- Al1 Ge1 Mg2 Sr1 (No. 107), at the lattice parameters of SrMg2SnGe: DFT (r2SCAN) (remark: doubtful: the average over energy may be far from the value at the Fermi level itself, and can even change the other way) electronic density of states near the Fermi level (within about 0.4 eV) 0.296 states/eV per atom
- Fe2 Ge1 Zn3 (No. 194): rev-vdW-DF2 electronic density of states near the Fermi level (within about 0.4 eV) 0.620 states/eV per atom, near-EF spin polarization -66.70 %, highest spin magnetic moment among all atomic sites 2.501 Bohr magnetons